Computed values

Hf2Zr2C3 (No. 12)
functional: r²SCAN
surface energy of the most stable facet and termination in the C-rich limit: 2.16 J/m2

ordered ZrSb0.5P0.5 (No. 194), (11-20) face, slab: large
functional: RPBE
RPBE adsorption energy of OH: -1.943 eV

HfZr4TiSi4 (No. 83), (120) face
functional: r²SCAN
surface energy σ: 2.24 J/m2

BaIrSi (No. 129), (001) face
functional: r2SCAN+rVV10
WF: 2.68 eV